Computed values

At the HSE06 hybrid DFT level, Ca$_{3}$AlAs$_{3}$ (Pnma) shows a computed least direct gap of 1.35 eV.
According to HSE06 hybrid DFT, AgMg$_{2}$GaSe$_{4}$ (I-42m) has a computed least direct gap of 2.53 eV and a computed band gap with spin-orbit coupling of 2.44 eV.
At the HSE06 hybrid DFT level, Ba$_{3}$Sc$_{2}$O$_{5}$Te (P4/mmm) shows a computed least direct gap of 2.73 eV.
At the HSE06 hybrid DFT level, NaBa4B3N6 (Im-3m) shows a computed least direct gap of 3.73 eV.
At the HSE06 hybrid DFT level, Li3CuV4O12 (C2) shows a computed least direct gap of 2.08 eV.
At the HSE06 hybrid DFT level, Li$_{2}$Si$_{2}$O$_{5}$ (Ccc2) shows a computed least direct gap of 7.28 eV.
At the HSE06 hybrid DFT level, Cs$_{5}$AgO$_{2}$Te (P4/mmm) shows a computed least direct gap of 2.26 eV.
At the HSE06 hybrid DFT level, Na$_{6}$TeO$_{6}$ (P2$_{1}$/c) shows a computed least direct gap of 3.87 eV.
At the HSE06 hybrid DFT level, LaP3O9·3H2O (P-6) shows a computed least direct gap of 7.78 eV.
According to HSE06 hybrid DFT, Sr$_{2}$Mn$_{2}$O$_{5}$ (Pbam) has a computed least direct gap of 3.15 eV.
At the HSE06 hybrid DFT level, spinel CdCr$_{2}$S$_{4}$ shows a computed least direct gap of 2.14 eV.
At the HSE06 hybrid DFT level, Ca$_{2}$RuIrO$_{6}$ (P2$_{1}$/c) shows a computed least direct gap of 0.85 eV, a density of 6.90 g/cm³ and an energy above competing phases of 20 meV/atom.
According to HSE06+D3, CrO(PO4) (P4/n) has a computed least direct gap of 3.65 eV, a density of 3.45 g/cm³ and an energy above competing phases of 90 meV/atom.
At the HSE06 hybrid DFT level, Ba3SbBO3 (P63/mmc) shows a computed least direct gap of 2.44 eV.
At the HSE06 hybrid DFT level, CuAlGeS$_{4}$ (I-4) shows a computed least direct gap of 3.17 eV.
According to HSE06 hybrid DFT, Cs$_{2}$PdH$_{6}$ (Fm-3m) has a computed least direct gap of 4.39 eV.
At the HSE06 hybrid DFT level, LiTb$_{2}$RuO$_{6}$ (P2$_{1}$/c) (remark: 4f levels left out) shows a computed least direct gap of 2.67 eV and a computed band gap with spin-orbit coupling of 2.53 eV.
According to r2SCAN+U+rVV10, Cu5O2(PO4)2 (P-1) has a computed least direct gap of 1.96 eV.
According to r2SCAN meta-GGA, CsNiO$_{2}$ (C2/m) has a computed least direct gap of 0.75 eV.
According to HSE06 hybrid DFT, Ge4SeS3 (P-1) has a computed least direct gap of 1.69 eV and a computed band gap with spin-orbit coupling of 1.64 eV.
According to HSEsol, Cs2GeTe4 (P21/c) has a computed least direct gap of 2.08 eV and a density of 4.72 g/cm³. Experimentally, Cs2GeTe4 (orthorhombic) has a density of 5.06 g/cm³ (single crystal, X-ray density from lattice parameters).
At the HSE06 hybrid DFT level, BaSn3S4 (R-3m) shows a computed least direct gap of 0.62 eV.
According to HSE06 hybrid DFT, CuGa$_{2}$AsS$_{2}$ (I-4m2) has a computed least direct gap of 1.20 eV.
At the HSE06 hybrid DFT level, rhombohedral LaFeO$_{3}$ (R-3c) shows a computed least direct gap of 3.73 eV, a density of 6.69 g/cm³ and an energy above competing phases of 8 meV/atom. Measurements on LaFeO3 (orthorhombic, Pnma) find a density of 6.63 g/cm³.